[r²SCAN+rVV10 with HSE06 band edges] TiW(110) [bcc (110)] on HfSiO₄(101) (remark: this method failed a lab check: a barrier's change between two metals on one substrate): electron barrier = 2.36 eV, hole barrier = 4.93 eV
[r²SCAN+rVV10 with HSE06 band edges] SrHBr(001)/Nb₂Se₉(001) heterointerface: valence offset (film less substrate) = -0.702 eV, conduction offset (film less substrate) = 2.59 eV
[r²SCAN+rVV10 with HSE06 band edges] GdNbO₄(010)/InGaN₂(010) [wurtzite (10-10)] heterointerface (remark: 4f levels left out): valence offset (film less substrate) = -2.33 eV, conduction offset (film less substrate) = 1.26 eV
[r²SCAN+rVV10 with HSE06 band edges] Pmc21 InGaN2(110) [wurtzite (10-10)] on C2/m HgCdO2(100): valence offset (film less substrate) = 1.25 eV, conduction offset (film less substrate) = 0.997 eV